| compound | space group | system | functional | near-Fermi-level density of states (DOS, window half-width ≈ 0.4 eV) [states/eV per atom] |
|---|---|---|---|---|
| C₇Nb₂Ta₃V₂ | R3m | O at the C position (site 3 of 7), x_O = 4.76% | r²SCAN | 0.369 |